Calculated properties

EAM (force field) predicts that Fe4Co2PdNi (Amm2, orthorhombic) (remark: doubtful: it relaxed to a cell whose proportions differ from the given one's by over 8%) has a minimum optical phonon frequency ω_min at the Γ point (imaginary modes negative) of 81.74 cm^-1.